First-principles data

HSE06-D3(BJ)//r2SCAN+rVV10 gives the reaction O-SiH2(NEt2)* + O → O-SiH(NEt2)* + OH (hydrogen abstraction by a radical; following O-H* + SiH2(NEt2)2 → O-SiH2(NEt2)* + HNEt2; the grafted Si is bonded to one O of the surface) on α-cristobalite SiO2(101) with 4.9 single silanols per nm² (1.63 nm² cell) (remark: not checked against measurements; a lower path may exist; a spin crossing wasn't calculated; the path was followed in a higher electronic state; the saddle may be that of another motion) an activation barrier (from the adsorbed state) of -0.01 eV, a transition-state energy (relative to the separated reactants) of -0.09 eV, a reverse barrier (from the adsorbed products) of 6.31 eV and an overall barrier (largest rise from any state to a later one, desorption included) of 5.93 eV. RPBE//r2SCAN+rVV10 gives the etch step Cl2(g) → Cl (on a further Si) + Cl (on the site's own Si and its neighbour H), with the surface's Si-H (the named bond) parted (the first reaction of Cl2 near the Si-H end group's bond of (*Si)(*SiH)2SiH) on Si(110), with one H on each top Si atom (1.25 nm² cell) (remark: r2SCAN+rVV10 missed its lab check on barriers; a lower path may exist; another bond may react more easily) an activation barrier (from the adsorbed state) of 0.65 eV, a transition-state energy (relative to the separated reactants) of 0.67 eV and a reverse barrier of 0.60 eV.